First-principles data

Cl-terminated Si(100)-(2×1) (one Cl per dimer atom), surface Si atom (bonded to 3 Si, and to C of the adsorbate; 1.9 Å below the adsorbate-free surface's top heavy atom) beside reacted AlMe3 (split into C2H6AlCl (with Cl from the slab, with no bond to the surface) and CH3 (on Si)), at a coverage of 0.85/nm²
functional: PBEsol ΔSCF on r2SCAN+rVV10 geometries
remark: its lab check passed, but had no case like this; other products may be lower
BE(Si 2p3/2) relative to E_vac of the surface prior to adsorption (single-line experimental calibration): 105.18 eV
Si 2p3/2 BE shift from the substrate signal: 0.17 eV

bare CoSi2(111), ending in a Si-Co-Si trilayer, surface Si atom (bonded to 3 Co and 2 Si, and to Co of the adsorbate; level with the adsorbate-free surface's top heavy atom) beside reacted Co2(CO)8 (split into 2 × C4CoO4 (on Co and Si)), coverage 0.91 per nm²
functional: RPBE ΔSCF on r2SCAN+rVV10 geometries
remark: its lab check passed, but had no case like this; other products may be lower
Si 2p3/2 XPS peak position on a Fermi-referenced binding-energy scale calibrated with one measured line: 99.18 eV
Si 2p3/2 BE shift from the substrate signal: -0.32 eV

dehydrated a-SiO2 surface carrying free OH groups (1.4 per nm²) alongside strained, exposed Si atoms, surface Si atom (bonded to 4 O, and to O of the adsorbate; 1.5 Å below the adsorbate-free surface's top heavy atom) beside intact adsorbed MeSO3H, at a coverage of 0.69/nm²
functional: r2SCAN ΔSCF on r2SCAN+rVV10 geometries
remark: its lab check passed, but had no case like this; one small patch, and a learned potential made the glass; the surface is metastable, as it has a lower form; at best metastable, as a reacted form is lower
BE(Si 2p3/2) relative to E_vac of the surface prior to adsorption (single-line experimental calibration): 109.52 eV
Si 2p3/2 BE shift from the substrate signal: 0.71 eV
Si 2p3/2 XPS shift due to initial-state effects, measured from the substrate's own peak: 0.91 eV
core-hole screening contribution to the Si 2p3/2 BE shift relative to the substrate signal: -0.20 eV

clean (010) face of orthorhombic NiSi (Pnma, shortest axis b), surface Si atom (bonded to 4 Ni and Si, and to S of the adsorbate; level with the adsorbate-free surface's top heavy atom) beside intact adsorbed thiophene, at a coverage of 0.89/nm²
functional: PBEsol ΔSCF on r2SCAN+rVV10 geometries
remark: its lab check passed, but had no case like this; the thin slab distorts; the surface is metastable, as it has a lower form
Si 2p3/2 XPS peak position on a Fermi-referenced binding-energy scale calibrated with one measured line: 99.78 eV
Si 2p3/2 BE shift from the substrate signal: 0.02 eV

clean (110) surface of NiAl, Si atom (bonded to 2 N and 2 C) of intact adsorbed SiMe2(NMe2)2, at a coverage of 1.08/nm²
functional: PBEsol ΔSCF on r2SCAN+rVV10 geometries
remark: its lab check passed, but had no case like this; the hole is probably overscreened in this small cell
Si 2p3/2 XPS peak position on a Fermi-referenced binding-energy scale calibrated with one measured line: 102.14 eV

amorphous Si3N4 with 4.3 NH2 and 4.3 NH per nm², surface Si atom (bonded to 3 N, and to F of the adsorbate; 1.3 Å below the adsorbate-free surface's top heavy atom) beside reacted MoF6 (split into F5Mo (on N) and F (on Si)), coverage 0.86 per nm²
functional: HSE06 ΔSCF on r2SCAN+rVV10 geometries
remark: its lab check passed, but had no case like this; one small patch, and a learned potential made the glass; the surface is metastable, as it has a lower form; other products may be lower
BE(Si 2p3/2) relative to E_vac of the surface prior to adsorption (single-line experimental calibration): 106.32 eV
Si 2p3/2 BE shift from the substrate signal: 1.05 eV